amorphous SiO₂ with a methylated surface, used as a model of SiOCH, having 2.8 Si-CH₃ and 1.4 OH per square nanometer, reaction C8H18O3P* + H2 → OctPO3H2 + H* at a full inhibitor layer of octylphosphonic acid (bound by OctPO3H2 + OH* → PC8H18O3* + H2O; 0.7 per nm²), 1.45 nm² surface unit cell; optB88-vdW//r2SCAN+rVV10 (remark: r2SCAN+rVV10 missed its lab check on layers' densities and losses; crowded by its periodic images; one patch of a glass that a learned potential made; the slab may have a lower form); energy barrier with respect to the adsorbed state: 1.65 eV; ΔETS (vs. separated reactants): 1.44 eV
amorphous Si3N4 with 4.3 F and 4.3 NH per nm², reaction RuO4 → RuO4* (in which the surface's N-Si bond parts), 1.16 nm² cell; optB88-vdW//r2SCAN+rVV10 (remark: r2SCAN+rVV10 missed its lab check on barriers; its edge-sharing tetrahedra may be unusually reactive; one patch of a glass that a learned potential made; the slab has a lower form); energy barrier with respect to the adsorbed state: 1.04 eV; ΔETS (vs. separated reactants): 0.42 eV
chlorine-passivated silicon (001) surface with 2×1 periodicity, reaction Si2H6(g) + Cl* → SiH3* + SiH3Cl(g) (exchange with a surface group; the two bonds swap partners) at a surface Ge atom next to Ge, surface cell area 2.36 nm²; HSE06-D3(BJ)//r2SCAN+rVV10 (remark: not checked against measurements); activation energy with respect to the adsorbed reactant: 2.08 eV; relative energy of the transition state (zero = separated reactants): 1.79 eV; activation energy of the reverse reaction starting from the adsorbed products: 2.47 eV
Si(100)-2×1 surface with one NH₂ and one H per dimer and all NH₂ groups aligned on one side of the row, reaction N-H* + ZrCl4 → N-ZrCl3* + HCl (first ligand exchange), 1.18 nm² surface cell; HSE06-D3(BJ)//r2SCAN+rVV10 with a ωB97M-V cluster correction (remark: r2SCAN+rVV10 missed its lab check on barriers; a higher saddle may lie on the way); ΔE‡ relative to the adsorbed reactants: 1.34 eV; transition state energy ETS referenced to the non-interacting reactants: -0.74 eV; reverse barrier (from an intermediate): 0.60 eV; largest energy rise from any state to any later state along the reaction coordinate, including product desorption: 1.86 eV
a-Al₂O₃ (7.2 OH/nm²), reaction O-H* + SiH3Me → O-SiH2Me* + H2 (SiH3Me = methylsilane), 1.11 nm² surface unit cell; ωB97M-V//r2SCAN+rVV10 (remark: r2SCAN+rVV10 missed its lab check on barriers; a higher saddle may lie on the way; includes a surface proton's move; one patch of a glass that a learned potential made; other bonds change too; the slab has a lower form); energy barrier with respect to the adsorbed state: 0.99 eV
bare W(110), reaction BuNH2 → C4H10N* + H* (by C-H scission; BuNH2 = butylamine), 1.13 nm² cell; rev-vdW-DF2//r2SCAN+rVV10 (remark: r2SCAN+rVV10 missed its lab check on barriers); energy barrier with respect to the adsorbed state: 0.58 eV; ΔETS (vs. separated reactants): -1.02 eV
hydroxylated monoclinic ZrO2(-111), with 4.5 bridging OH per nm², reaction MoO2Cl2 → MoO2Cl* + Cl*, 1.33 nm² cell; ωB97M-V//r2SCAN+rVV10 (remark: r2SCAN+rVV10 missed its lab check on barriers; includes a rearrangement of the surface; other bonds change too); energy barrier with respect to the adsorbed state: 0.59 eV
otherwise clean Ge(001)-2×1, reaction BH2* → BH* + H* (decomposition of an adsorbed fragment; the group's H moves to a surface Ge atom that is three or more bonds from its site, and its B atom bonds to a surface Ge atom that is two bonds from its site) at the two atoms of one dimer (Ge-BH2 and Ge-H), 2.56 nm² cell; rev-vdW-DF2//r2SCAN+rVV10 (remark: r2SCAN+rVV10 missed its lab check on barriers; a state with two lone dangling bonds may have a lower, spin-polarized form; the surface rearranged as it relaxed); forward activation energy: 1.84 eV; reverse barrier height Eb,rev: 1.24 eV